Q: What does DFT-HSE06 give for the neutral Zn_Pd defect (next to 8 Pd and 4 Zn) in As1 Pd8 Zn2 (space group Immm, no. 71) (33-atom cell, from the pure elements) (remark: doubtful: it includes the strain energy of another functional's geometry)?
A: The E_form is -0.74 eV.

Q: What does r²SCAN+D4 give for the neutral V_S defect (site 3 of 3) in S5 Se1 Zn6 (space group C2, no. 5) (36-atom cell, from the pure elements)?
A: The E_form is 4.17 eV.

Task: estimate the DFT-HSE06 result for the neutral V_As defect in As3 Sc8 Si1 Te4 (space group R-3m, no. 166) (32-atom cell, from the pure elements) (remark: doubtful: it includes the strain energy of another functional's geometry).
Answer: E_form 4.33 eV

Task: estimate the r²SCAN+D3(BJ)-ATM result for the neutral V_Sc defect (site 1 of 2) in Al3 Ga1 N6 Sc2 (space group P3m1, no. 156) (48-atom cell, from the pure elements).
Answer: E_form 9.49 eV

Q: What does r²SCAN+SOC give for the neutral Hf_Ti defect in Hf2 N3 Ti2 (space group P-1, no. 2) (35-atom cell, from the pure elements) (remark: doubtful: it includes the strain energy of another functional's geometry)?
A: The E_form is 0.64 eV.

Task: estimate the DFT-PBEsol result for the neutral Mn_Tl defect in Cd1 F6 Mn1 Tl2 (space group Fm-3m, no. 225) (30-atom cell, from the pure elements).
Answer: E_form 2.56 eV

Task: estimate the MACE-MPA-0 (machine-learned potential) result for the neutral V_O defect (next to 2 Ti) in Ba2 Nb1 O6 Ti1 (space group P4/mmm, no. 123) (30-atom cell, from the pure elements).
Answer: E_form 5.67 eV

Q: What does DFT-r2SCAN give for the neutral V_P defect in La3 P1 Se2 (space group Immm, no. 71) (30-atom cell, from the pure elements)?
A: The E_form is 4.49 eV.

Task: estimate the DFT-HSE06 result for the neutral Te_As defect in As1 Cu1 In2 Te2 (space group I-4m2, no. 119) (30-atom cell, from the pure elements) (remark: doubtful: it includes the strain energy of another functional's geometry).
Answer: E_form 0.93 eV

Q: What does r²SCAN+D4 give for the neutral I_Br defect in a sheet of Bi2 Br1 I1 O2 (24-atom cell, from the pure elements)?
A: The E_form is 0.46 eV.

Task: estimate the DFT-PBEsol result for the neutral V_Ca defect (8-fold site) in Ag2 Ca3 Mg1 (space group P4/mmm, no. 123) (24-atom cell, from the pure elements).
Answer: E_form 1.40 eV

Task: estimate the DFT-r2SCAN result for a neutral Ar interstitial in ThIrSi3 (space group I4mm) (under -2% of biaxial strain in the (001) plane (on the ordered crystal's own axes), 25-atom cell, from the pure elements) (remark: doubtful: it includes the strain energy of another functional's geometry).
Answer: E_form 10.59 eV

Q: What does DFT (LDA) give for the neutral V_O defect (next to 3 Zn) in K1 Na1 O4 Zn3 (space group Cm, no. 8) (27-atom cell, from the pure elements) (remark: doubtful: it includes the strain energy of another functional's geometry)?
A: The E_form is 4.30 eV.

Q: What does DFT-PBEsol give for a neutral Ag interstitial in PdAg8 (space group I4/mmm) (27-atom cell, Pd-rich) (remark: doubtful: the cell, or its vacuum, may be too small for this result)?
A: The E_form is 5.25 eV.

Task: estimate the DFT-r2SCAN result for the neutral V_Cs defect in Cs1 K1 S1 (space group P4/nmm, no. 129) (24-atom cell, from the pure elements).
Answer: E_form 3.08 eV

Task: estimate the DFT (LDA) result for a neutral Ta vacancy (site 1 of 3) in Ta3Nb3AsP5 (space group Cm) (36-atom cell, from the pure elements) (remark: doubtful: it includes the strain energy of another functional's geometry).
Answer: E_form 4.26 eV

Task: estimate the DFT-r2SCAN result for a neutral Ag-on-Al antisite in Ag4Al3 (space group R3) (28-atom cell, Ag-rich).
Answer: E_form -0.34 eV

Q: What does r²SCAN+rVV10 give for the neutral V_Pt defect (site 2 of 2) in Pt2 S8 Sn1 Ti1 (space group P3m1, no. 156) (36-atom cell, from the pure elements)?
A: The E_form is 5.07 eV.

Task: estimate the OFR2 result for the neutral Ni_Zr defect (site 3 of 3) in Ni2 Zr5 (space group P-1, no. 2) (28-atom cell, Zr-rich) (remark: doubtful: it includes the strain energy of another functional's geometry).
Answer: E_form 1.21 eV

Task: estimate the r²SCAN+rVV10 result for the neutral V_Mo defect (site 3 of 3) in Mo3 S2 Te6 W1 (space group Cm, no. 8) (24-atom cell, from the pure elements).
Answer: E_form 3.25 eV

Q: What does r²SCAN+D3(BJ)-ATM give for a neutral Zn-on-Hg antisite (next to 2 S and 2 Te) in Hg2Zn2STe3 (space group Cm) (32-atom cell, from the pure elements) (remark: doubtful: it includes the strain energy of another functional's geometry)?
A: The E_form is -0.81 eV.

Q: What does DFT-HSE06 give for the neutral Sr_i defect in Bi2 Sb1 Sr4 (space group I-42d, no. 122) (28-atom cell, from the pure elements) (remark: doubtful: it includes the strain energy of another functional's geometry)?
A: The E_form is 0.11 eV.

Task: estimate the DFT-r2SCAN result for the neutral V_Ag defect in Ag1 Cl6 Co1 Rb2 (space group Fm-3m, no. 225) (40-atom cell, from the pure elements) (remark: doubtful: the run may have ended in a false, metastable or unconverged electronic or spin state).
Answer: E_form 1.96 eV

Task: estimate the DFT-PBEsol result for a neutral Sn vacancy (3-fold site) in KNaSn2Cl6 (space group R3) (30-atom cell, from the pure elements).
Answer: E_form 1.32 eV